Simulation summary

TM run on NbRh2Al (P4/mmm, No. 123) finished: electronic density of states near the Fermi level (within about 0.2 eV) = 0.541 states/eV per atom, average Fermi velocity = 5.742 10⁵ m/s
DFT (PBEsol) run on (111) Mg2Rh6C surface (Fm-3m, No. 225), film 9.0 angstroms in thickness finished: electronic density of states near the Fermi level (within about 0.2 eV) = 0.751 states/eV per atom
DFT (PBEsol) run on (110) Ti3Ir surface (Fm-3m, No. 225), film 6.6 angstroms in thickness finished: electronic density of states near the Fermi level (within about 0.2 eV) = 1.486 states/eV per atom
hybrid DFT (HSE06) run on RuCo2Ni2 (C2/m, No. 12) finished: electronic density of states near the Fermi level (within about 0.2 eV) = 0.437 states/eV per atom, spin polarization near the Fermi level = -44.38 %, largest local magnetic moment (spin contribution) = 2.009 μ_B
hybrid DFT (HSE06) run on MgLaSn (P4/nmm), (100) surface, 4.6 Å film finished: electronic density of states near the Fermi level (within about 0.2 eV) = 0.697 states/eV per atom
BEEF-vdW run on Sc4Pt2Ag (R-3m), (10-11) surface, 7.9 Å film finished: electronic density of states near the Fermi level (within about 0.2 eV) = 1.122 states/eV per atom
HISS run on TiMo2Al2, (100) film, about 10 Å thick (on the ordered crystal's own axes), with Pt for the outermost Al finished: electronic density of states near the Fermi level (within about 0.2 eV) = 0.526 states/eV per atom
DFT (PBEsol) run on Hf2IrPd (C2/m), (001) surface, 19.9 Å film finished: electronic density of states near the Fermi level (within about 0.2 eV) = 0.678 states/eV per atom
hybrid DFT (HSE06) run on (110) Sr3MgIn2 surface (P4/mmm, No. 123), film 8.6 angstroms in thickness finished: electronic density of states near the Fermi level (within about 0.2 eV) = 0.819 states/eV per atom
SOGGA run on YPt2In (P21/m), (010) surface, 4.4 Å film (remark: doubtful) finished: electronic density of states near the Fermi level (within about 0.2 eV) = 0.434 states/eV per atom
DFT (PBEsol) run on (100) Ti4NbGa3 surface (I4/mmm, No. 139), film 4.4 angstroms in thickness finished: electronic density of states near the Fermi level (within about 0.2 eV) = 1.163 states/eV per atom
hybrid DFT (HSE06) run on TaCoNi2, (100) slab, roughly 7 Å in thickness, outermost Co sites occupied by Ru finished: electronic density of states near the Fermi level (within about 0.2 eV) = 0.473 states/eV per atom
r2SCAN+SOC run on (101) CaIr2Zn4 surface (I4/mmm, No. 139), film 4.1 angstroms in thickness finished: electronic density of states near the Fermi level (within about 0.2 eV) = 0.486 states/eV per atom
DFT (r2SCAN) run on NiAu2Zn3 (P4/mmm, No. 123) finished: electronic density of states near the Fermi level (within about 0.2 eV) = 0.335 states/eV per atom
DFT (PBEsol) run on Pd2Se3 (Pbcn), (010) surface, 6.5 Å film finished: electronic density of states near the Fermi level (within about 0.2 eV) = 0.683 states/eV per atom
HISS run on (110) BaLa3 surface (P4/mmm, No. 123), film 10.5 angstroms in thickness finished: electronic density of states near the Fermi level (within about 0.2 eV) = 1.443 states/eV per atom